DFT results

[r²SCAN] trigonal Nb4Al3Mo2 (P-3m1): enthalpy of formation = -0.15 eV atom⁻¹
[r²SCAN] tetragonal Fe3Ni2 (P4/mmm), uniaxial [100] strain of +0.8%: density of states within about 0.2 eV of the Fermi energy = 0.665 states/eV per atom, spin polarization ratio near the Fermi energy = -60.93 %, maximum spin magnetic moment on a single atom = 2.959 μB, strain energy = 0.618 meV per atom, applied uniaxial stress (σ > 0 for tension) = 1.884 GPa [experiment: unstrained Fe0.6Ni0.4 (alloy, Fm-3m): ordered moment 2.44 μB (polycrystal, for Fe, 298 K, disordered, neutron scattering)]
[PET-OMat-S (machine-learned potential)] ScTiCu (P-62m): atomic volume = 17.8 Å³/atom
[HSE06] rhombohedral TiNb3S6Se2 (R-3m) (remark: doubtful: it includes the strain energy of another functional's geometry): enthalpy of formation = -1.10 eV atom⁻¹